Computed values

- rhombohedral CdSnO3: r²SCAN formation energy -1.70 eV/atom
- AgGaSSe [Cc, no. 9]: PET-MAD-S 1.6 (machine-learned potential) formation energy -0.60 eV/atom
- α-AuTi3 [Pm-3m]: r²SCAN formation energy -0.27 eV/atom
- ScNbSe2Te2 [Pmn21]: PBE+D3(BJ) formation energy -0.85 eV/atom
- GaAlO3 [R-3, no. 148]: PBEsol (remark: doubtful: it includes the strain energy of another functional's geometry) formation energy -2.49 eV/atom
- CsSrBr3 [Pnma, no. 62]: rSCAN (remark: doubtful: it includes the strain energy of another functional's geometry) formation energy -2.38 eV/atom
- Hf6Co3NiSi6 [Cm]: r²SCAN+rVV10 formation energy -0.86 eV/atom
- RhCu2Ag [P2/m]: LDA (remark: doubtful: it includes the strain energy of another functional's geometry) formation energy 0.18 eV/atom